Simulation summary

r2SCAN run on spinel ZnGa2O4 [Fd-3m], Hf substituting for Zn, 12.5% Hf finished: computed widest gap in the density of states around EF = 2.981 eV, computed occupied-unoccupied gap = 0.000 eV
DD-r2SCANH run on RbLiWO4 [I-4, tetragonal], neutral oxygen vacancy, 28 atoms/cell finished: computed widest gap in the density of states around EF = 5.721 eV, computed occupied-unoccupied gap = 5.721 eV
HSE06 run on SnGeSeTe [Cc, monoclinic] finished: computed widest gap in the density of states around EF = 0.303 eV, computed occupied-unoccupied gap = 0.303 eV
HSE06 run on FrNbOBr4 [C2, monoclinic], neutral francium vacancy, 35 atoms/cell finished: computed widest gap in the density of states around EF = 1.637 eV, computed occupied-unoccupied gap = 1.127 eV, total magnetic moment per cell = 1 Bohr magnetons, largest atomic spin magnetic moment = 0.454 Bohr magnetons
HSE06 run on Ga5Al3AsSb7 [Pmm2, orthorhombic], neutral gallium-on-aluminum antisite defect (site 2 of 3), 32 atoms/cell finished: computed widest gap in the density of states around EF = 0.910 eV, computed occupied-unoccupied gap = 0.910 eV
HSE06 run on Ba2Cu2SSe2 [C2/m, monoclinic], neutral selenium-on-sulfur antisite defect, 28 atoms/cell finished: computed widest gap in the density of states around EF = 1.988 eV, computed occupied-unoccupied gap = 1.988 eV
GW (G₀W₀@PBEsol) run on Sr6TiO8 [Fm-3m, cubic], barium atom occupying a strontium lattice site, on 1 of 12 sublattice sites finished: computed widest gap in the density of states around EF = 4.194 eV, computed occupied-unoccupied gap = 4.194 eV
HSE06 run on Nb2Ru3Sn2 [R3m, rhombohedral], neutral interstitial ruthenium, 28 atoms/cell finished: computed widest gap in the density of states around EF = 0.431 eV, computed occupied-unoccupied gap = 0.000 eV
HSE06+D3(BJ) run on defect chalcopyrite CdAl2S4 [I-4, tetragonal], germanium atom occupying an aluminum lattice site (site 2 of 2), on 1 of 10 sublattice sites finished: computed widest gap in the density of states around EF = 2.225 eV, computed occupied-unoccupied gap = 0.748 eV, total magnetic moment per cell = 1 Bohr magnetons, largest atomic spin magnetic moment = 0.190 Bohr magnetons [measured: undoped CdAl2S4 (tetragonal, I-4): band gap 4.2 eV (approximate)]
HSE06 run on CsPO3 [Pnma, orthorhombic], neutral cesium vacancy, 40 atoms/cell finished: computed widest gap in the density of states around EF = 6.380 eV, computed occupied-unoccupied gap = 0.000 eV, total magnetic moment per cell = 1 Bohr magnetons, largest atomic spin magnetic moment = 0.106 Bohr magnetons
HSE06 run on Pb4SnSeTe4 [R-3m] finished: computed widest gap in the density of states around EF = 0.807 eV, computed occupied-unoccupied gap = 0.807 eV
rev-vdW-DF2 run on KSrSb [P63/mmc, hexagonal] finished: computed widest gap in the density of states around EF = 0.435 eV, computed occupied-unoccupied gap = 0.435 eV